Fe3Co4Ge in P4/mmm, at 8 GPa | r2SCAN | lattice parameter a 3.978 Å | unit-cell edge length c 5.632 Å | mass per unit volume 8.865 g/cc | mean NN distance 2.431 Å
silver cadmium scandium selenide AgCdScSe3 in Cm, monoclinic | PBEsol | theoretical minimum vertical band gap 1.214 eV
Hf3Si4C7 in R3m, rhombohedral | HSE06 | formation enthalpy -0.10 eV/atom
intermetallic V8NiPd2Pt in C2/m, monoclinic | PBEsol | formation enthalpy -0.20 eV/atom
ordered SrMo0.5W0.5O3 in P-1, triclinic | r2SCAN | average DOS within approximately ±0.2 eV of the Fermi level 0.400 states/eV per atom
titanium tin oxide TiSnO4 in I41md, tetragonal | r2SCAN | mass per unit volume 5.662 g/cc | mean NN distance 1.970 Å | lattice parameter a 6.617 Å | unit-cell edge length c 6.177 Å | mean Ti–neighbor distance (6 nearest neighbors) 1.976 Å | mean Sn–neighbor distance (6 nearest neighbors) 2.054 Å
ordered In0.75Al0.25As0.75Sb0.25 in R3m, rhombohedral | r2SCAN (remark: doubtful) | c-axis κ_lat at room temperature 8.683 W/mK
TiCoSi in P4/nmm, at 15 GPa | HSE06 | lowest Γ-point phonon frequency excluding acoustic modes (imaginary reported as negative) 193.4 cm⁻¹
InBSb2 in P-4m2, -2% uniaxial strain along [100] | PET-OMat-S (machine-learned potential) (remark: without LO-TO splitting) | highest Γ-point phonon frequency 493 cm⁻¹
VPd2Au in P4/mmm, +0.75% uniaxial strain along [100] | HISS+SOC | average DOS within approximately ±0.2 eV of the Fermi level 0.435 states/eV per atom | average vF 6.309 10⁵ m/s | strain energy per atom 0.275 meV/atom | stress along the uniaxial loading direction (positive for tension) 0.825 GPa
La3CuGeSe7 in P63, hexagonal | PBEsol | frequency of the highest optical mode at Γ in the computed cell 292.5 cm⁻¹
intermetallic Mo2RhNi in I4/mmm, tetragonal | r2SCAN | mass per unit volume 10.68 g/cc | mean NN distance 2.648 Å | lattice parameter a 3.745 Å | unit-cell edge length c 7.841 Å | mean distance between the rhodium site and the 12 closest atoms 2.690 Å
scandium lithium sulfide ScLiS2 in R3m, rhombohedral | HSE06 | theoretical band gap 2.74 eV
intermetallic NiCu in Pm-3m, cubic | HISS (remark: without LO-TO splitting) | highest Γ-point phonon frequency 264 cm⁻¹
ordered RbMg0.5Cd0.5As in P-4m2, tetragonal | r2SCAN | theoretical minimum vertical band gap 0.966 eV
TiV2RuN4 in P-3m1 | r2SCAN | V/N 9.1 Å³ per atom